First-principles data

alpha-Al2O3 (space group R-3c), C on Al's site next to a vacancy of O, net spin 0 μB at charge +3 and 1 μB at charge +2, in a metastable form at charge +2 by HSE (remark: it has rearranged away from the named sites; one charge is never the lowest (negative U); an unsure charge correction) → transition level above valence band (+3/+2) 4.04 eV, transition level below conduction band (+3/+2) 4.07 eV
HfSiO4 (space group I41/amd), phosphorus at the silicon position next to a hafnium vacancy, charge-state-specific ground-state geometry by HSE (remark: its two charges lie on unlike sites or axes; not checked against measurements) → transition level above valence band (-1/-3) 1.89 eV, pressure coefficient of the transition level's height above the valence band (-1/-3) 13 meV/GPa, pressure coefficient of the transition level's depth below the conduction band (-1/-3) 11 meV/GPa
wurtzite InN, platinum at the indium position by DD-RSH-CAM (remark: an unsure finite-size correction; spin-orbit coupling matters here, and is left out; less sure for a partly filled d or f shell; a lower state may be missing; this method missed its lab check) → transition level above valence band (+3/+2) 0.32 eV, transition level below conduction band (+3/+2) 0.36 eV, transition level above valence band (+2/+1) 0.59 eV, transition level below conduction band (+2/+1) 0.09 eV
extra Mo atom in amorphous SiOₓ with x = 1.75, averaged over the lowest-energy site in each cell by DD-PBE0 on r²SCAN geometries (remark: not checked against measurements; the glass is a bond-switching model) → transition level above valence band (+3/+2) 0.29 eV, transition level above valence band (+2/+1) 2.62 eV, transition level above valence band (+1/0) 4.17 eV
HfO2 (space group Pca21), C on O's site, on the O site with 4 Hf neighbours at a mean 2.18 Å, net spin 0 μB at charge +2 and 1 μB at charge +1, in a metastable form at charge +1 by HISS (remark: it has rearranged away from the named sites; this method missed its lab check) → transition level above valence band (+2/+1) 5.20 eV, transition level below conduction band (+2/+1) 1.77 eV
quartz (SiO2) (space group P3221), zirconium at the silicon position next to an oxygen vacancy, total magnetization (μB): 0 for q = 0, 1 for q = -1 by HISS (remark: this method missed its lab check) → transition level above valence band (0/-1) 7.49 eV, transition level below conduction band (0/-1) 1.48 eV
ordered In0.25Al0.75P (space group P-43m), boron interstitial, ordered alloy by r²SCAN with HSE06 band edges (remark: a lower state may be missing; an unsure finite-size correction; a charge may not be stable; the host's gap may be too narrow) → transition level above valence band (+3/+2) 0.41 eV, transition level below conduction band (+3/+2) 1.99 eV
ordered ZnSe0.25S0.75 (space group P-43m), bismuth at the zinc position, ordered alloy by DD-RSH-CAM (remark: spin-orbit coupling matters here, and is left out) → transition level above valence band (+2/+1) 0.38 eV, transition level below conduction band (+2/+1) 3.33 eV, transition level above valence band (+1/0) 2.62 eV, transition level below conduction band (+1/0) 1.08 eV, transition level above valence band (0/-1) 3.22 eV, transition level below conduction band (0/-1) 0.49 eV